HSE06 hybrid DFT run on monoclinic HfO2 [P21/c], Sr on Hf's site, net spin 0 μB at charge 0 and 1 μB at charge -1, in a metastable form at charge 0 (remark: one charge is never the lowest (negative U); such values missed their lab check) finished: effective phonon energy (charge 0, along the 0/-1 configuration coordinate) = 43 meV, relaxation energy (charge -1, from the geometry of charge 0) = 4.29 eV, Huang Rhys factor (charge -1, from the geometry of charge 0) = 140, effective phonon energy (charge -1, along the 0/-1 configuration coordinate) = 30 meV